| compound | symmetry | functional | result |
|---|---|---|---|
| tantalum mononitride | I4₁md | r2SCAN meta-GGA | me* (∥ ab) 0.50 mₑ; electron effective mass me* along the c direction 0.47 mₑ |
| C₁₀H₁₂S₄ | P1̄ | r²SCAN+rVV10 | electron effective mass at 4° from the b axis 0.92 mₑ; conduction-band effective mass 5° off the bc-plane normal 4.6 mₑ; electron effective mass at 11° from the normal to the ab plane 18 mₑ |